{"formula": "SiBr3I adsorbed on Si-terminated HfSi(210) (axes b < c < a)", "xc": "optB88-vdW//rev-vdW-DF2", "remark": "the same calculation in rev-vdW-DF2 missed its lab check; an adsorbate has partly split; a pose with a barely broken bond is lower; some starts fell apart, so it may be short-lived", "adsorption energy (negative if bound) [eV]": -2.67, "formation energy (against HBr(g), SiH4(g), HI(g) and H2(g)) [eV]": -5.67}
{"formula": "Ir", "sg": "Fm-3m", "case": "dissolved Be", "xc": "r2SCAN meta-GGA", "remark": "this method missed its lab check on differences between solutes", "equilibrium activation energy of diffusion by vacancies, from its most stable site [eV]": 3.50}
{"formula": "a 6-atom Zn cluster on bare θ-TaN(0001), ending in Ta", "case": "lowest heaped or upright form", "xc": "DFT (PBEsol)", "shortest Zn-Zn distance within the cluster [Å]": 2.46, "shortest distance to a surface Ta atom [Å]": 2.59, "net Bader charge on the cluster [e]": -1.05, "net Hirshfeld spin moment on the cluster [μB]": 0.0, "adhesion energy against the free cluster frozen in this shape (positive if bound) [eV]": 10.54}
{"formula": "Ga2O3(s)", "sg": "C2/m", "case": "etch reaction 1/2 Ga2O3(s) + 3 HCl(g) + 2 CH3CN(g) → GaCl3(CH3CN)2(g) + 1.5 H2O(g)", "xc": "HSE06-D3(BJ)//r²SCAN+rVV10", "remark": "only r2SCAN+rVV10 has a lab check's verdict", "overall reaction energy per atom removed [eV]": -1.24}
{"formula": "N replacing O near the interface of an amorphous HfO2 layer on amorphous InGaZn4O7", "case": "a-HfO2 side, 0.7 Å from interface 2, site with 3 Hf nearest neighbors", "xc": "HSE06 hybrid DFT", "remark": "one site in one model; one charge is only metastable; not converged with the cell's size; this method missed its lab check; includes rebonding", "vertical level above valence band of amorphous InGaZn4O7 (charge 0 to +1) [eV]": 0.23, "relaxation energy after the vertical transition (charge 0 to +1) [eV]": 2.25, "mass-weighted displacement ΔQ between the charge states (+1/0) [amu^½ Å]": 22.5}
{"formula": "single Co impurity atom in glassy SiOₓ with x = 1.75", "case": "most stable site in each amorphous cell, cell-averaged", "xc": "r2SCAN meta-GGA", "remark": "not checked against measurements; the glass is a bond-switching model", "transition level above valence band (+2/+1) [eV]": 0.43, "transition level above valence band (+1/0) [eV]": 2.27, "transition level above valence band (0/-1) [eV]": 3.38}
{"formula": "the aqueous cleavage of the Si-N bond of SiF3-NHSiH3 (a cluster model of silicon nitride) by water", "case": "4 further explicit waters, in pure water, associative path", "xc": "ωB97M-V/SMD//B3LYP-D4", "remark": "this method missed its lab check", "electronic energy of the reactant complex relative to the separated reactants [kJ/mol]": -30.3, "electronic energy of the first intermediate relative to the separated reactants (adduct) [kJ/mol]": -55.9, "electronic energy of the second transition state relative to the separated reactants (H transfer) [kJ/mol]": -51.8, "electronic energy of the second intermediate relative to the separated reactants (adduct) [kJ/mol]": -62.4, "electronic energy of the third transition state relative to the separated reactants (H transfer) [kJ/mol]": -46.1, "electronic energy of the third intermediate relative to the separated reactants (adduct) [kJ/mol]": -79.9}
{"formula": "gas-phase reaction Ru(OH)2Cl2 + H2O → Ru(OH)3Cl + HCl", "xc": "PBE0-D3(BJ)//ωB97X-D3(BJ)", "remark": "the same calculation in ωB97M-V missed its lab check on activation energies; the saddle lies below the separated products", "activation enthalpy at 298 K (from separated reactants, singlet path) [kJ/mol]": -13.9}
{"formula": "cubic boron arsenide", "case": "tungsten interstitial, neutral charge state", "xc": "r²SCAN + T-matrix", "remark": "not checked against measurements; rough, as a distortion around the defect is nearly unstable", "lowest resonant phonon-scattering frequency (sharp or broad, from the scattering phase shifts) [THz]": 2.8}
{"formula": "bare Ru(0001) surface", "case": "W atom (in C5O5W; bonded to 5 C, and to 3 Ru of the surface) of the adsorbed product of the step W(CO)6 → W(CO)5* + CO*, coverage 0.99 × 10¹⁴ cm⁻²", "xc": "r²SCAN ΔSCF on r²SCAN+rVV10 geometries", "remark": "its lab check passed, but had no case like this; its calibration, in a metal, may not carry over; the product may have lower forms; less sure for a transition metal in a compound", "core-level W 4f7/2 binding energy (from the Fermi level, calibrated to one measured line) [eV]": 31.14}
{"formula": "α-cristobalite SiO2(101) slab bearing 4.9 single silanols (≡Si-OH) per square nanometer of surface", "case": "band of the Si-O stretch of OH bonded to Si (mixed with the motion of the slab's own bonds; 2 modes per cell) at the reacting site before the step O-HfBr3* + H → O-HfBr2* + HBr (earlier: HfBr4 binds at O-H and loses Br as HBr), lateral cell size 1.6 nm²", "xc": "DFT (PBEsol)", "mean length of the stretching bonds [Å]": 1.636}
{"formula": "CH3 on CO-precovered Mo(110) (12.5 CO/nm²)", "case": "simulation cell of 1.12 nm² in the surface plane", "xc": "RPBE//rev-vdW-DF2", "remark": "the same calculation in rev-vdW-DF2 missed its lab check on clean surfaces", "adsorption energy (negative if bound) [eV]": -0.10, "change in adsorption energy from the clean surface (positive if weaker) [eV]": 1.94}
{"formula": "amorphous In-Ga-Zn-O (In:Ga:Zn = 3:1:1)", "case": "In atom (bonded to 4 O and 1 H; to 4 O without the defect; 1.76 Å from the defect) at interstitial H (charge -1; as H on metal; nearest metals Zn at 1.7 Å, In at 1.8 Å, Zn at 2.8 Å, Ga at 3.1 Å and In at 3.2 Å)", "xc": "LAK on r²SCAN geometries", "remark": "such values missed their lab check, which had only other elements; a learned potential made the glass; usually not the lowest form at this charge", "quadrupole coupling C_Q of ¹¹⁵In [MHz]": -376}
{"formula": "substitutional Cl on the O site in amorphous Ga-Zn-O (Ga:Zn = 1:2)", "case": "mean of the values at the individual sites", "xc": "DD-PBE0", "remark": "a learned potential made the glass; not checked against measurements", "Fermi level, counted upwards from the conduction band minimum, at which the ion takes two electrons and parts into a neutral O vacancy and a distant ion (charge +1) [eV]": -0.46}
{"formula": "reaction 2 HfSi(s) + SiH2I2(g) → 3/2 HfSi2(s) + 1/2 HfI4(g) + H2(g)", "xc": "optB88-vdW//rev-vdW-DF2", "remark": "this method missed its lab check, putting depositions too far uphill", "electronic reaction energy [eV]": -0.67, "reaction free energy with each gas at 1 bar (200 °C) [eV]": -0.91, "reaction free energy with each gas at 1 bar (300 °C) [eV]": -0.95, "reaction free energy with each gas at 1 bar (400 °C) [eV]": -1.00}
{"formula": "Ruddlesden-Popper phase Sr5Ti4O13 with 1 Pb substituted for Sr in a cell of 2 formula units", "case": "unstressed, P1 symmetry, parent RP cell axes ordered a ≤ b", "xc": "DFT (PBEsol)", "remark": "the same calculation in PBEsol on the r2SCAN+rVV10 structure missed its lab check", "optical permittivity along a": 6.13, "optical permittivity along b": 6.05, "optical permittivity along c": 5.95}
{"formula": "zinc oxide", "case": "nitrogen–lithium complex (N_O–Li_i), charge +1, spin 1/2, about Cs symmetry, nucleus: O with 1 Li at 1.92 Å and 4 Zn at 2.02 to 2.08 Å, 3.03 Å from the atom with the most spin, mean of 2 alike", "xc": "r²SCAN on HSE06 geometries", "quadrupole coupling eQVzz/h of ¹⁷O [MHz]": 0.41, "net spin on the atom (in its Voronoi cell) [electrons]": 0.022}
{"formula": "Si(100)-2×1 surface saturated with H–Si–Si–OH dimers, all oriented the same way within a row", "case": "surface O atom (bonded to H and Si, and to In of the adsorbate; donating an H bond to O; 0.1 Å below the adsorbate-free surface's top heavy atom) beside intact adsorbed InCl3, coverage 0.85 × 10¹⁴ cm⁻²", "xc": "r²SCAN ΔSCF on r²SCAN+rVV10 geometries", "remark": "its lab check passed, but had no case like this; the surface is metastable, as it has a lower form", "core-level O 1s binding energy (from the vacuum level of the adsorbate-free surface, calibrated to one measured line) [eV]": 537.32}
{"formula": "gaseous FeCl(CO)3", "case": "name: tricarbonylchloroiron", "xc": "binary-encounter-Bethe (BEB) theory on G0W0 levels//ωB97X-D3(BJ)", "remark": "not checked against measurements; a ground state's spin is unsure", "total electron-impact ionization cross section at 10 eV [Å²]": 0.198, "total electron-impact ionization cross section at 12 eV [Å²]": 0.872, "total electron-impact ionization cross section at 15 eV [Å²]": 2.14, "total electron-impact ionization cross section at 20 eV [Å²]": 4.74, "total electron-impact ionization cross section at 30 eV [Å²]": 9.53, "total electron-impact ionization cross section at 50 eV [Å²]": 14.1}
{"formula": "SiO2/4H-SiC(1-100) interface with one nearby Si atom replaced by C", "case": "a-SiO2 side, 0.3 Å from interface 1, local coordination 1 C + 3 O", "xc": "r2SCAN meta-GGA", "remark": "one site in one model; one charge is only metastable; involves a charge that breaks a bond of the interface's own; the same calculation in HSE06 missed its lab check", "transition level above valence band of 4H-SiC (0/-1) [eV]": 3.23}
{"formula": "reaction Co(tmeda)Cl2* → Co(CH3N(CH3)CH2CHN(CH3)CH3)Cl2* + H* on Si-terminated CoSi2(111) precovered with 5.4 CH3 per nm²", "case": "1.49 nm² cell, tmeda: tetramethylethylenediamine", "xc": "optB88-vdW//rev-vdW-DF2", "remark": "the same calculation in rev-vdW-DF2 missed its lab check on clean surfaces' barriers; the surface itself rearranges; the clean surface was searched harder than the layer; only an estimate, as no saddle converged; the clean surface's value is doubtful", "energy of the transition state less that on the clean surface, both relative to the gas [eV]": 0.28}
{"formula": "F-43m InP host with boron incorporated at 3.12% of the indium lattice positions (6.1×10²⁰ cm⁻³)", "case": "ordered neutral dopants, r2SCAN+rVV10 lattice parameters of the pristine host, spin-orbit coupling neglected", "xc": "HSE06 on r²SCAN geometries", "remark": "this method missed its lab check", "calculated change in the band gap on doping (between the host-like band edges) [eV]": -0.152}
{"formula": "IGZO", "sg": "P2/m, monoclinic", "case": "oxygen–oxygen complex (O_i–O_i), ordered cations, spin moment of 1 μB in the +1 charge state and 0 μB in the 0 charge state", "xc": "HISS", "remark": "one charge is never the lowest (negative U); the pair isn't bound at some charges; one vibration describes it poorly; the carrier changes its orbital on the way; from an extrapolated curve; such barriers missed their lab check, and real ones can be far lower", "classical capture barrier from the configuration-coordinate curves (hole capture at charge 0) [eV]": 0.02}
{"formula": "the reaction Si2H6* + F* → SiH3SiH2* + HF* on Si-terminated PtSi(011) (axes b < a < c) precovered with 5.1 F per nm²", "case": "1.58 nm² cell", "xc": "harmonic transition-state theory on optB88-vdW//rev-vdW-DF2", "remark": "the same calculation in rev-vdW-DF2 missed its lab check on clean surfaces' barriers; the surface itself rearranges; only an estimate, as no saddle converged", "log10 of the backward rate constant in s⁻¹ (300 °C, per site at unit coverages)": 1.8}
{"formula": "interstitial-type O defect near the interface of a monoclinic HfO2(001) layer on non-crystalline SiO2", "case": "interface 1, 5.5 Å deep in a-SiO2, charge +2 with 1 O neighbours, charge -2 with 2 Si neighbours, Fermi energy at the m-HfO2 valence-band top, O2-molecule reservoir", "xc": "HSE06 hybrid DFT", "remark": "one site in one model; includes a wider rearrangement of the stack; the defect moves or rebonds away from this site; its depth differs with its charge; not checked against measurements", "formation energy (charge +2) [eV]": -3.04}
{"formula": "the reaction Si2H6* → 2 SiH3* on Si-terminated Mo3Si(110) precovered with 3.0 CO per nm²", "case": "1.35 nm² cell", "xc": "harmonic transition-state theory on RPBE//rev-vdW-DF2", "log10 of the backward rate constant in s⁻¹ (300 °C, per site at unit coverages)": 4.8, "log10 of the reaction probability per collision from the gas (300 °C, if the layer doesn't block it)": -0.4}
{"formula": "ordered Mg0.5Zn0.5Se", "sg": "P-4m2, tetragonal", "case": "silicon-for-zinc substitution, atomically ordered alloy", "xc": "DD-RSH-CAM", "highest stable charge [e]": 2, "lowest stable charge [e]": 0.00}
{"formula": "magnesium oxide", "case": "osmium-for-magnesium substitution, charge +1, spin 1/2, about D4h symmetry, nucleus: Os with 6 O at 2.07 to 2.14 Å, part of the defect and with the most spin", "xc": "HSE06 hybrid DFT", "remark": "transition-metal guests' couplings missed their lab check; much of the isotropic part may be the PAW potential's error; the PAW potential made test molecules' isotropic parts too large; the orbital term is left out, and may be large; the isotropic part lacks core polarization; in a test radical the isotropic part was over 25% off the all-electron value", "isotropic ¹⁸⁹Os hyperfine coupling a [MHz]": -338}
{"formula": "interstitial hydrogen in amorphous gallium zinc oxide (Ga:Zn = 1:5)", "case": "model 2 (150 atoms/cell)", "xc": "DD-PBE0 + transition-state theory with r²SCAN prefactors", "remark": "a learned potential made the glass; the activation energy is too high, to judge by measurements", "activation energy of the defect's diffusivity (charge +1, 100 to 400 °C) [eV]": 1.66, "log10 of the diffusivity's Arrhenius prefactor in cm²/s (charge +1, 100 to 400 °C)": -0.5}
{"formula": "4H-SiC(0001) surface with each topmost Si atom terminated by one H atom", "case": "etch step (*C)Si(OH)3 + H2O(g) → *CH + Si(OH)4(g) (H2O breaking the last Si-C back bond; once the site has reacted with 2 H2O), periodic slab with a lateral area of 0.98 nm²", "xc": "RPBE//r²SCAN+rVV10", "remark": "r2SCAN+rVV10 missed its lab check on barriers; on the hexagonally stacked one of this polytype's two terraces", "activation barrier (from the adsorbed state) [eV]": 1.53, "transition-state energy (relative to the separated reactants) [eV]": 1.32}
{"formula": "hydroxylated (001) surface of monoclinic HfO2 with 7.6 bridging OH groups per nm²", "case": "Ta atom (in C8H24N4Ta; bonded to 4 N, and to 3 O of the surface) of the adsorbed product of the step O-H* + Ta(NMe2)5 → O-Ta(NMe2)4* + HNMe2, coverage 0.95 × 10¹⁴ cm⁻²", "xc": "r²SCAN ΔSCF on r²SCAN+rVV10 geometries", "remark": "not checked against measurements; the product may have lower forms; less sure for a transition metal in a compound", "core-level Ta 4f7/2 binding-energy shift (relative to Ta bonded to 5 N in gaseous Ta(NMe2)5) [eV]": 1.06, "initial-state part of the Ta 4f7/2 shift (relative to Ta bonded to 5 N in gaseous Ta(NMe2)5) [eV]": 2.05, "final-state (screening) part of the Ta 4f7/2 shift (relative to Ta bonded to 5 N in gaseous Ta(NMe2)5) [eV]": -0.99}
{"formula": "Ni(CH2CHCH2)2 on the Al-precovered (12.8 atoms nm⁻²), Al/Ni-terminated NiAl(110) surface", "case": "simulation cell of 0.94 nm² in the surface plane", "xc": "rev-vdW-DF2", "remark": "the surface itself rearranges", "shortest bond from adsorbate Ni to surface Al [Å]": 2.36, "shortest bond from adsorbate C to surface Al [Å]": 2.08, "longest Ni-C bond length within the adsorbate [Å]": 2.32, "longest C-C bond length within the adsorbate [Å]": 1.45}